Computed values

- gas-phase addition pathway from MoOCl₃ + HCl to Mo(OH)Cl₄: PW6B95-D3(BJ)//ωB97X-D3(BJ) (remark: not checked against measurements) activation enthalpy ΔH‡ at 298 K for the doublet pathway from isolated reactants 46.9 kJ/mol
- amorphous Ta₂O₅ surface with an OH density of 4.7 nm⁻², reaction O-H* + MoCl5 → O-MoCl4* + HCl at a full inhibitor layer of butylphosphonic acid (bound by BuPO3H2 + OH* → PC4H10O3* + H2O; 4.7 per nm²), less one molecule per cell,, slab cell with a surface area of 1.27 nm²: optB88-vdW//r2SCAN+rVV10 (remark: not checked against measurements; one patch of a glass that a learned potential made; other bonds change too; the reference layer relaxed to a lower form; the separated products may be too high; the slab has a lower form) energy of the separated products relative to the separated reactants 0.36 eV
- non-crystalline Ga-Zn oxide of metal composition Ga:Zn = 1:1, Ga atom (bonded to 4 O; 2.50 Å from the defect) at interstitial H (charge +1; as a hydroxyl; nearest metals Ga at 2.4 Å, Ga at 2.5 Å, Ga at 2.5 Å, Zn at 2.6 Å and Zn at 2.7 Å): LAK on r2SCAN geometries (remark: such values missed their lab check; a learned potential made the glass; the sign means little, as η is near 1) NQCC C_Q for Ga-71 12.3 MHz
- wurtzite GaN (P63mc), interstitial C: DD-RSH-CAM (remark: a lower state may be missing; this method missed its lab check) charge-state transition level (+4/+2) referenced to the VBM 0.72 eV, charge-state transition level (+4/+2) under the CBM 2.91 eV, charge-state transition level (+2/+1) referenced to the VBM 2.01 eV, charge-state transition level (+2/+1) under the CBM 1.62 eV, charge-state transition level (+1/0) referenced to the VBM 2.78 eV, charge-state transition level (+1/0) under the CBM 0.86 eV